Calculated properties

compound  functional  intra-adsorbate C–N bond length [Å]
Al(N(CH3)2)Br2 adspecies on the Al-terminated (110) surface of Al3Ta  rev-vdW-DF2  1.48